[HSE06] SnZn3Cu2Ni2 (P-4m2, #115): net magnetization = 0.00 μ_B/atom